{"formula": "hexagonal Ti4GaGe", "sg": "P-6m2", "xc": "revTPSS", "volume [Å³ per atom]": 15}
{"formula": "OsSbAs", "sg": "Pmn21", "xc": "r2SCAN+rVV10", "volume [Å³ per atom]": 19}
{"formula": "orthorhombic Sr2CaO3", "sg": "Fddd", "xc": "r²SCAN", "volume [Å³ per atom]": 16}
{"formula": "trigonal RuGe20Te2", "sg": "P-3m1", "xc": "r2SCANh", "volume [Å³ per atom]": 23}